When neutral interstitial oxygen (O<sub>i</sub>) in hexagonal Zr<sub>5</sub>CSb<sub>3</sub> [No. 193] (periodic cell with 36 atoms) is calculated with r2SCAN, the largest atomic shift in the host crystal is 0.306 angstrom.